Relaxed structures from a DFT study of P on C's site next to vanadium (V, which isn't a vacancy) on Si's site in SiC (P63mc); 4H polytype

They can include metastable forms, forms that only their symmetry keeps from distorting, and reference structures, such as a clean host or a free molecule. Many lattices were held, and may come from another functional. Learned potentials proposed many of the starting structures, and made any amorphous part.

A supercell with the defect (47 C, 1 P, 47 Si and 1 V atoms, charge +2), relaxed in r2SCAN:
96
Lattice="9.2337 5.3311 0 -9.2337 5.3311 0 0 5.3311 10.0772" pbc="T T T"
Si 1.585 2.651 0.004
Si 4.617 2.666 0
Si -6.151 5.328 0
Si 3.073 5.328 -0.001
Si 6.12 5.296 0.005
Si -3.089 5.382 0.005
Si 0.011 5.383 0.005
Si -1.539 8.004 -0.001
Si 1.537 7.997 0
Si 4.57 7.981 0.005
Si 0.034 10.627 0.005
P -1.538 2.666 1.611
C 1.588 2.667 1.887
C -6.153 5.328 1.889
C 3.074 5.328 1.888
C 6.134 5.285 1.892
C -3.104 5.375 1.892
C 0.026 5.376 1.892
C -4.616 7.995 1.89
C -1.54 8.001 1.893
C 1.537 7.996 1.89
C 4.566 7.998 1.887
C 0.021 10.616 1.892
Si -4.624 4.445 2.526
Si 1.547 4.445 2.525
Si 4.593 4.418 2.524
Si -6.123 7.098 2.523
Si -3.085 7.142 2.53
Si 0.007 7.142 2.529
Si 3.047 7.099 2.522
Si 1.564 9.749 2.524
Si -1.539 9.763 2.533
Si 0.162 1.685 2.551
Si -1.538 4.627 2.553
Si 5.995 7.016 2.552
C 1.542 4.439 4.413
C -1.538 4.456 4.417
C -6.152 7.103 4.412
C -3.074 7.114 4.435
C -0.001 7.114 4.435
C 3.076 7.102 4.412
C 6.144 7.103 4.414
C -4.62 9.77 4.415
C -1.538 9.77 4.437
C 1.544 9.769 4.416
C 4.616 9.77 4.413
C 0.015 12.433 4.413
Si -3.091 5.331 5.034
Si 0.014 5.331 5.034
Si 3.077 5.331 5.039
Si -7.683 7.999 5.041
Si -4.626 7.997 5.032
Si 1.55 7.996 5.033
Si 4.606 7.999 5.041
Si 7.695 7.997 5.011
Si -3.085 10.661 5.035
Si 0.008 10.66 5.035
Si 3.079 10.661 5.039
Si -1.538 7.997 5.052
C 0.017 5.317 6.917
C -4.638 7.99 6.92
C 1.561 7.99 6.919
C 4.615 7.996 6.921
C 6.138 10.648 6.917
C -6.156 10.662 6.926
C -3.083 10.682 6.918
C 0.005 10.683 6.918
C 3.078 10.662 6.926
C -1.539 13.328 6.906
C 1.54 13.328 6.921
C -1.539 7.996 7.037
Si -1.54 6.123 7.509
Si -3.162 8.933 7.51
Si 0.085 8.934 7.511
Si 1.547 6.216 7.557
Si -6.173 8.891 7.558
Si 3.093 8.891 7.559
Si 6.151 8.869 7.551
Si 4.607 11.547 7.558
Si -4.63 11.563 7.557
Si -1.54 11.562 7.551
Si 1.551 11.564 7.557
Si 0.003 14.2 7.552
V -1.538 7.996 9.338
C -1.54 6.094 9.423
C -3.183 8.946 9.429
C 0.107 8.949 9.427
C 3.094 8.889 9.449
C 6.15 8.869 9.445
C -4.627 11.562 9.448
C -1.54 11.558 9.449
C 1.549 11.565 9.448
C 0.004 14.201 9.446
C 1.54 6.218 9.452
C -6.171 8.888 9.45
C 4.614 11.548 9.452

A supercell with the defect (47 C, 1 P, 47 Si and 1 V atoms, charge +2), relaxed in HSE06:
96
Lattice="9.2337 5.3311 0 -9.2337 5.3311 0 0 5.3311 10.0772" pbc="T T T"
Si 1.584 2.649 0.005
Si 4.617 2.666 0
Si -6.15 5.327 0
Si 3.072 5.327 -0.001
Si 6.119 5.298 0.006
Si -3.087 5.382 0.007
Si 0.009 5.383 0.006
Si -1.539 8.005 0
Si 1.537 7.997 0
Si 4.571 7.98 0.006
Si 0.035 10.629 0.006
P -1.538 2.666 1.605
C 1.589 2.667 1.887
C -6.153 5.328 1.889
C 3.074 5.328 1.888
C 6.134 5.285 1.893
C -3.105 5.376 1.893
C 0.026 5.377 1.893
C -4.616 7.995 1.89
C -1.54 8.001 1.894
C 1.537 7.996 1.89
C 4.566 7.998 1.887
C 0.022 10.616 1.893
Si -4.624 4.445 2.526
Si 1.547 4.445 2.526
Si 4.593 4.417 2.524
Si -6.123 7.098 2.523
Si -3.085 7.142 2.53
Si 0.007 7.142 2.53
Si 3.046 7.098 2.522
Si 1.564 9.748 2.524
Si -1.539 9.763 2.534
Si 0.163 1.684 2.551
Si -1.538 4.629 2.553
Si 5.994 7.016 2.551
C 1.542 4.439 4.413
C -1.538 4.456 4.417
C -6.152 7.102 4.412
C -3.074 7.114 4.436
C -0.002 7.114 4.436
C 3.077 7.102 4.412
C 6.144 7.103 4.413
C -4.62 9.769 4.416
C -1.538 9.77 4.438
C 1.544 9.769 4.416
C 4.616 9.77 4.413
C 0.014 12.434 4.413
Si -3.091 5.33 5.033
Si 0.014 5.33 5.033
Si 3.077 5.33 5.038
Si -7.683 7.999 5.04
Si -4.626 7.996 5.032
Si 1.55 7.996 5.032
Si 4.606 7.998 5.04
Si 7.695 7.997 5.011
Si -3.085 10.661 5.034
Si 0.009 10.661 5.034
Si 3.079 10.661 5.039
Si -1.538 7.997 5.052
C 0.017 5.317 6.917
C -4.638 7.989 6.92
C 1.56 7.989 6.92
C 4.615 7.996 6.921
C 6.138 10.648 6.917
C -6.156 10.661 6.926
C -3.083 10.682 6.918
C 0.004 10.683 6.918
C 3.078 10.662 6.926
C -1.539 13.328 6.906
C 1.54 13.328 6.922
C -1.539 7.996 7.038
Si -1.54 6.124 7.506
Si -3.162 8.933 7.508
Si 0.084 8.934 7.508
Si 1.547 6.216 7.557
Si -6.172 8.891 7.558
Si 3.093 8.891 7.558
Si 6.151 8.869 7.551
Si 4.607 11.547 7.558
Si -4.63 11.562 7.556
Si -1.54 11.562 7.551
Si 1.55 11.563 7.557
Si 0.002 14.2 7.551
V -1.539 7.997 9.331
C -1.54 6.106 9.425
C -6.169 8.888 9.45
C -3.173 8.941 9.43
C 0.096 8.943 9.428
C 3.091 8.888 9.449
C 6.151 8.872 9.445
C -4.625 11.561 9.448
C -1.54 11.559 9.449
C 1.547 11.563 9.448
C 0.003 14.203 9.446
C 1.541 6.217 9.452
C 4.613 11.548 9.452

A supercell with the defect (47 C, 1 P, 47 Si and 1 V atoms, charge +2), relaxed in PBEsol:
96
Lattice="9.2337 5.3311 0 -9.2337 5.3311 0 0 5.3311 10.0772" pbc="T T T"
Si 1.584 2.65 0.004
Si 4.617 2.666 0.001
Si -6.151 5.327 0
Si 3.073 5.327 -0.001
Si 6.121 5.297 0.006
Si -3.087 5.381 0.006
Si 0.01 5.383 0.006
Si -1.539 8.004 0
Si 1.536 7.997 0.002
Si 4.572 7.981 0.005
Si 0.033 10.629 0.006
P -1.537 2.667 1.574
C 1.587 2.669 1.887
C -6.154 5.329 1.889
C 3.075 5.329 1.888
C 6.137 5.285 1.893
C -3.106 5.374 1.894
C 0.027 5.375 1.893
C -4.615 7.995 1.891
C -1.54 8 1.894
C 1.536 7.996 1.891
C 4.567 8 1.887
C 0.018 10.616 1.893
Si -4.624 4.445 2.526
Si 1.547 4.445 2.525
Si 4.593 4.419 2.524
Si -6.124 7.098 2.523
Si -3.084 7.141 2.532
Si 0.006 7.142 2.531
Si 3.048 7.099 2.523
Si 1.563 9.75 2.525
Si -1.539 9.762 2.535
Si 0.156 1.689 2.551
Si -1.538 4.621 2.552
Si 6.001 7.02 2.55
C 1.542 4.439 4.413
C -1.538 4.454 4.418
C -6.153 7.103 4.412
C -3.073 7.113 4.437
C -0.002 7.114 4.437
C 3.078 7.102 4.411
C 6.146 7.105 4.414
C -4.619 9.771 4.416
C -1.538 9.769 4.439
C 1.543 9.77 4.416
C 4.615 9.77 4.413
C 0.012 12.435 4.414
Si -3.091 5.33 5.033
Si 0.014 5.33 5.033
Si 3.078 5.331 5.039
Si -7.684 7.999 5.041
Si -4.626 7.997 5.032
Si 1.55 7.996 5.032
Si 4.607 7.999 5.04
Si 7.696 7.997 5.012
Si -3.085 10.662 5.034
Si 0.008 10.661 5.034
Si 3.079 10.661 5.039
Si -1.538 7.996 5.059
C 0.019 5.316 6.917
C -4.64 7.988 6.92
C 1.562 7.988 6.919
C 4.615 7.996 6.921
C 6.135 10.647 6.917
C -6.156 10.661 6.926
C -3.083 10.685 6.919
C 0.004 10.685 6.918
C 3.076 10.661 6.927
C -1.54 13.329 6.907
C 1.539 13.328 6.921
C -1.539 7.995 7.041
Si -1.54 6.12 7.51
Si -3.165 8.934 7.512
Si 0.088 8.936 7.513
Si 1.547 6.215 7.559
Si -6.173 8.891 7.559
Si 3.093 8.891 7.559
Si 6.151 8.869 7.553
Si 4.606 11.546 7.559
Si -4.631 11.563 7.558
Si -1.54 11.564 7.553
Si 1.55 11.564 7.558
Si 0.002 14.2 7.553
V -1.538 7.996 9.305
C -1.54 6.097 9.425
C -3.179 8.944 9.431
C 0.103 8.948 9.429
C 3.093 8.888 9.449
C 6.15 8.87 9.446
C -4.627 11.562 9.448
C -1.54 11.559 9.45
C 1.548 11.565 9.449
C 0.003 14.201 9.446
C 1.54 6.217 9.453
C -6.171 8.888 9.45
C 4.613 11.548 9.453

A supercell with the defect (47 C, 1 P, 47 Si and 1 V atoms, charge +2), relaxed in RPBE:
96
Lattice="9.2337 5.3311 0 -9.2337 5.3311 0 0 5.3311 10.0772" pbc="T T T"
Si 1.586 2.651 0.004
Si 4.617 2.666 0.001
Si -6.151 5.328 0
Si 6.12 5.295 0.005
Si -3.089 5.382 0.006
Si 0.011 5.384 0.006
Si -1.539 8.004 0
Si 1.536 7.997 0.001
Si 4.57 7.981 0.005
Si 0.034 10.627 0.005
P -1.537 2.667 1.594
C 1.588 2.669 1.887
C -6.154 5.328 1.888
C 3.075 5.329 1.888
C 6.137 5.285 1.893
C -3.106 5.374 1.893
C 0.027 5.375 1.893
C -4.615 7.995 1.89
C -1.54 8 1.894
C 1.536 7.996 1.891
C 4.567 8 1.887
C 0.019 10.616 1.893
Si -4.624 4.445 2.526
Si 1.547 4.445 2.526
Si 4.593 4.419 2.524
Si -6.124 7.098 2.523
Si -3.084 7.141 2.532
Si 0.006 7.142 2.531
Si 3.048 7.098 2.523
Si 1.563 9.75 2.525
Si -1.539 9.762 2.535
Si 0.159 1.687 2.552
Si -1.538 4.624 2.554
Si 5.998 7.018 2.552
C 1.542 4.439 4.412
C -1.538 4.455 4.418
C -6.153 7.103 4.412
C -3.074 7.114 4.436
C -0.002 7.114 4.436
C 3.077 7.102 4.411
C 6.145 7.105 4.415
C -4.619 9.77 4.415
C -1.538 9.77 4.438
C 1.543 9.77 4.416
C 4.615 9.77 4.412
C 0.013 12.435 4.414
Si -3.091 5.33 5.033
Si 0.014 5.33 5.033
Si 3.077 5.331 5.039
Si -7.684 7.999 5.04
Si -4.626 7.997 5.031
Si 1.55 7.996 5.032
Si 4.606 7.999 5.04
Si 7.696 7.997 5.012
Si -3.085 10.661 5.034
Si 0.008 10.661 5.034
Si 3.079 10.661 5.039
Si -1.538 7.996 5.056
C 0.019 5.316 6.917
C -4.64 7.988 6.919
C 1.562 7.988 6.919
C 4.615 7.996 6.921
C 6.135 10.647 6.916
C -6.156 10.661 6.926
C -3.083 10.685 6.919
C 0.004 10.685 6.918
C 3.077 10.661 6.927
C -1.539 13.328 6.906
C 1.54 13.328 6.921
C -1.539 7.995 7.035
Si -1.541 6.12 7.508
Si -3.164 8.934 7.51
Si 0.087 8.935 7.511
Si 1.547 6.215 7.558
Si -6.173 8.891 7.559
Si 3.093 8.891 7.559
Si 6.151 8.868 7.552
Si 4.606 11.546 7.559
Si -4.631 11.563 7.557
Si -1.54 11.563 7.553
Si 1.55 11.564 7.558
Si 0.002 14.2 7.553
V -1.538 7.996 9.321
C -1.54 6.09 9.425
C -6.172 8.889 9.45
C -3.186 8.948 9.431
C 3.094 8.889 9.449
C 6.15 8.868 9.445
C 0.11 8.951 9.429
C -4.628 11.563 9.448
C -1.54 11.558 9.449
C 1.55 11.566 9.448
C 0.004 14.2 9.446
C 1.54 6.218 9.452
C 4.614 11.548 9.452
Si 3.073 10.659 10.076
